When a β-molybdenum digermanide(110) slab (film thickness 4.7 Å) is calculated with PET-OMAD-S (machine-learned potential), the surface energy γ is 1.6 J/m².
When Sn5Si3 in P-43m is calculated with GGA-PBE, the shear modulus (VRH average) is 31.00 GPa, the Young's modulus (Voigt–Reuss–Hill average) is 76.74 GPa, the highest phonon frequency at q = 0 for the cell used in the calculation is 315.4 cm-1 and the mixing energy relative to Si and Sn in the Fd-3m structure is 143.3 meV atom⁻¹.
When neutral lithium at an interstitial site in CuAu-I ordered In0.5Ga0.5As (pure-element reservoirs, 32-atom supercell) is calculated with GGA-PBEsol (remark: doubtful: it includes the strain energy of another functional's geometry), the formation energy E_f is -0.2 eV.
When an atomically thin sheet of hexagonal MoPI in P6_3mc (number of layers: 1) is calculated with DFT-LDA, the density of states within about 0.2 eV of the Fermi energy is 1.104 states/eV per atom.
We ran GFN1-xTB (tight binding) on a neutral W vacancy in NbW2MoS8 in P-6m2 (36-atom cell) and found that its density of states within about 0.4 eV of the Fermi energy is 0.298 states/eV per atom.
When a monoclinic ordered Hf0.5Ti0.5O2(010) slab in Pc (film thickness 5.3 Å) is calculated with HSE (remark: doubtful: the cells may differ in a second way, such as a distortion that only some of them made, so their differences needn't come from the stated change), the calculated minimum direct band gap is 5.446 eV.
When a sheet of 1T-PtSe2 in P-3m1 (3 layers) is calculated with r²SCAN, the EA is 4.9 eV.
We ran GGA-PBE on a neutral bromine antisite on the phosphorus site in rhombohedral Hg2PBr in R3m (28-atom supercell) (remark: doubtful) and found that its density of states within about 0.4 eV of the Fermi energy is 0.037 states/eV per atom.